DFT results

| formula | symmetry | system | experiment | method | remark | calculated width of the largest electronic gap close to EF [eV] | calculated energy gap between occupied and unoccupied states [eV] |
|---|---|---|---|---|---|---|---|
| orthorhombic ordered Ge0.25Sn0.75O2 | Immm | chlorine atom occupying an oxygen lattice site (ClO) (site 3 of 3), site fraction 1/16 | - | PBE+D3 | - | 0.385 | 0.000 |
| trigonal GeSi2 | P3m1 | arsenic atom occupying a silicon lattice site (AsSi) (next to 3 Ge and 1 Si), site fraction 1/16 | - | B3LYP | - | 0.738 | 0.000 |
| BaSe | I4/mmm | neutral Se vacancy, under -0.75% of biaxial strain in the (001) plane, 32-atom cell | undoped BaSe (Fm-3m): band gap 3.7 eV | DFT (PBEsol) | doubtful: the moment doesn't fit the electron count, so bands are partly filled on this k-mesh | 1.409 | 0.000 |
| trigonal Sc2InN3 | P-3m1 | neutral lithium interstitial (Li_{i}), simulation box of 48 atoms | - | r2SCAN+rVV10 | - | 1.079 | 0.000 |